DFT results

We ran DFT (r2SCAN) on Sb in dilute solid solution in B2 FeSi and found that its Si-site substitutional solution enthalpy of Sb is 3.82 eV, its solution energy of Sb on the Si site at saturation is 3.82 eV and its volume change per Sb atom substituting for Si is 11.3 Å^3. When tetragonal GaZr2O4(AsO4) (I-4, no. 82) is calculated with hybrid DFT (HSE06), the calculated band gap Eg is 5.39 eV.